Computed values

According to r2SCAN, a Ga atom (bonded to 4 O; 3.33 Å from the defect) at interstitial H (charge -1; as H on metal; nearest metals Zn at 1.7 Å, Zn at 1.8 Å, In at 2.2 Å, Zn at 2.5 Å and In at 3.2 Å) in InGaZnO4 with an amorphous structure (remark: not checked against measurements; a learned potential made the glass; usually not the lowest form at this charge; without the cell's charged background, about 0.2 eV higher per unit of positive charge; with the core hole its sign may differ) has an initial-state Ga 1s binding-energy shift (relative to its element's mean in the defect-free film) of 0.22 eV and an initial-state Ga 1s binding-energy shift (relative to the same atom without the defect) of 0.01 eV.
At the r2SCAN level, a Ga atom (bonded to 5 O; 3.51 Å from the defect) at interstitial H (charge -1; as a hydroxyl; nearest metals In at 2.6 Å, Ga at 2.6 Å, In at 2.8 Å, In at 2.8 Å and In at 3.1 Å) in In-Ga-O in the amorphous phase (In:Ga at. ratio 3:1) (remark: not checked against measurements; a learned potential made the glass; it may ionize in a larger cell; metals trap two of the electrons, and in HSE06 such forms are almost never as stable as charge +1; includes a lasting rearrangement of the glass; without the cell's charged background, about 0.2 eV higher per unit of positive charge; with the core hole its sign may differ) shows an initial-state Ga 1s binding-energy shift (relative to its element's mean in the defect-free film) of -0.05 eV and an initial-state Ga 1s binding-energy shift (relative to the same atom without the defect) of 0.27 eV.
At the r2SCAN level, a Ga atom (with a share of the trapped electrons; neighbours O at 1.90, 1.92 and 1.95 Å; nearest metal Ga at 2.51 Å; 1.22 Å from the defect) at an O vacancy (charge 0; the missing O was bonded to 3 Ga; nearest metals Ga at 1.2 Å, Ga at 1.9 Å, Ga at 2.5 Å, Ga at 3.3 Å and Ga at 3.4 Å) in Ga2O3 with an amorphous structure (remark: not checked against measurements; a learned potential made the glass; includes a lasting rearrangement of the glass; with the core hole its sign may differ) shows an initial-state Ga 1s binding-energy shift (relative to its element's mean in the defect-free film) of 0.35 eV and an initial-state Ga 1s binding-energy shift (relative to the same atom without the defect) of 0.15 eV.
At the r2SCAN level, a Ga atom (bonded to 4 O; 2.92 Å from the defect) at interstitial H (charge -1; as H on metal; nearest metals In at 1.8 Å, In at 2.1 Å, Ga at 2.9 Å, In at 3.0 Å and Ga at 3.4 Å) in In-Ga-Zn oxide (amorphous, 2:3:1 metal atomic ratio) (remark: not checked against measurements; a learned potential made the glass; usually not the lowest form at this charge; without the cell's charged background, about 0.2 eV higher per unit of positive charge; with the core hole its sign may differ) shows an initial-state Ga 1s binding-energy shift (relative to its element's mean in the defect-free film) of -0.18 eV and an initial-state Ga 1s binding-energy shift (relative to the same atom without the defect) of -0.01 eV.
According to r2SCAN, a Ga atom (bonded to 4 O; 3.02 Å from the defect) at an O vacancy (charge 0; the missing O was bonded to 1 In, 1 Ga and 2 Zn; nearest metals In at 1.4 Å, Zn at 1.8 Å, Zn at 2.6 Å, Ga at 3.0 Å and Ga at 3.6 Å) in In-Ga-Zn oxide (amorphous, 3:1:2 metal atomic ratio) (remark: not checked against measurements; a learned potential made the glass; with the core hole its sign may differ) has an initial-state Ga 1s binding-energy shift (relative to its element's mean in the defect-free film) of 0.03 eV and an initial-state Ga 1s binding-energy shift (relative to the same atom without the defect) of -0.04 eV.
According to r2SCAN, a Ga atom (bonded to 5 O; 2.42 Å from the defect) at interstitial H (charge +1; as a hydroxyl; nearest metals Ga at 2.4 Å, In at 2.6 Å, In at 2.6 Å, In at 2.9 Å and In at 3.2 Å) in In-Ga-O in the amorphous phase (In:Ga at. ratio 1:1) (remark: not checked against measurements; a learned potential made the glass; without the cell's charged background, about 0.2 eV higher per unit of positive charge; with the core hole its sign may differ) has an initial-state Ga 1s binding-energy shift (relative to its element's mean in the defect-free film) of 0.06 eV and an initial-state Ga 1s binding-energy shift (relative to the same atom without the defect) of 0.37 eV.
At the r2SCAN level, a Ga atom (bonded to 5 O; 3.24 Å from the defect) at an O vacancy (charge +2; the missing O was bonded to 3 In and 1 Zn; nearest metals Zn at 2.1 Å, In at 2.4 Å, In at 2.7 Å, In at 2.8 Å and Ga at 3.2 Å) in In-Ga-Zn oxide (amorphous, 4:1:1 metal atomic ratio) (remark: not checked against measurements; a learned potential made the glass; includes a lasting rearrangement of the glass; without the cell's charged background, about 0.2 eV higher per unit of positive charge; with the core hole its sign may differ) shows an initial-state Ga 1s binding-energy shift (relative to its element's mean in the defect-free film) of 0.45 eV and an initial-state Ga 1s binding-energy shift (relative to the same atom without the defect) of 0.14 eV.
At the r2SCAN level, a Ga atom (bonded to 4 O; 3.66 Å from the defect) at interstitial H (charge -1; as a hydroxyl; nearest metals Zn at 2.5 Å, Zn at 2.5 Å, Zn at 2.5 Å, Ga at 3.2 Å and Ga at 3.2 Å) in amorphous In-Ga-Zn oxide (In:Ga:Zn = 1:2:1) (remark: not checked against measurements; a learned potential made the glass; metals trap two of the electrons, and in HSE06 such forms are almost never as stable as charge +1; includes a lasting rearrangement of the glass; without the cell's charged background, about 0.2 eV higher per unit of positive charge; with the core hole its sign may differ) shows an initial-state Ga 1s binding-energy shift (relative to its element's mean in the defect-free film) of -0.13 eV and an initial-state Ga 1s binding-energy shift (relative to the same atom without the defect) of -0.07 eV.
At the r2SCAN level, a Ga atom (neighbours O at 1.81, 1.82, 1.85 and 1.89 Å; nearest metal Zn at 2.84 Å) in amorphous In-Ga-Zn oxide (In:Ga:Zn = 1:1:2) (defect-free, quenched sample 2) (remark: not checked against measurements; a learned potential made the glass) shows an initial-state Ga 1s binding-energy shift (relative to its element's mean in the defect-free film) of 0.09 eV.
At the r2SCAN level, a Ga atom (bonded to 5 O; 3.39 Å from the defect) at an O vacancy (charge 0; the missing O was bonded to 1 Ga and 3 Zn; nearest metals Zn at 1.5 Å, Ga at 1.6 Å, Zn at 2.2 Å, Zn at 2.6 Å and Zn at 2.8 Å) in In-Ga-Zn oxide (amorphous, 1:1:4 metal atomic ratio) (remark: not checked against measurements; a learned potential made the glass; includes a lasting rearrangement of the glass; with the core hole its sign may differ) shows an initial-state Ga 1s binding-energy shift (relative to its element's mean in the defect-free film) of 0.05 eV and an initial-state Ga 1s binding-energy shift (relative to the same atom without the defect) of 0.15 eV.
At the r2SCAN level, a Ga atom (bonded to 4 O; 3.92 Å from the defect) at an O vacancy holding one H (charge -1; as H on metal; the missing O was bonded to 3 Ga; nearest metals Ga at 1.6 Å, In at 1.8 Å, Ga at 2.1 Å, Ga at 3.1 Å and Ga at 3.4 Å) in amorphous In-Ga oxide (In:Ga = 1:5) (remark: not checked against measurements; a learned potential made the glass; metals trap two of the electrons, and in HSE06 such forms are almost never as stable as charge +1; without the cell's charged background, about 0.2 eV higher per unit of positive charge; with the core hole its sign may differ) shows an initial-state Ga 1s binding-energy shift (relative to its element's mean in the defect-free film) of 0.05 eV and an initial-state Ga 1s binding-energy shift (relative to the same atom without the defect) of 0.10 eV.
At the r2SCAN level, a Ga atom (bonded to 5 O; 2.60 Å from the defect) at interstitial H (charge -1; as a hydroxyl; nearest metals Ga at 2.4 Å, Zn at 2.6 Å, Ga at 2.6 Å, Ga at 2.6 Å and In at 2.9 Å) in In-Ga-Zn oxide (amorphous, 2:1:1 metal atomic ratio) (remark: not checked against measurements; a learned potential made the glass; the structure isn't a minimum in HSE06; metals trap two of the electrons, and in HSE06 such forms are almost never as stable as charge +1; includes a lasting rearrangement of the glass; without the cell's charged background, about 0.2 eV higher per unit of positive charge; with the core hole its sign may differ) shows an initial-state Ga 1s binding-energy shift (relative to its element's mean in the defect-free film) of -0.10 eV and an initial-state Ga 1s binding-energy shift (relative to the same atom without the defect) of -0.24 eV.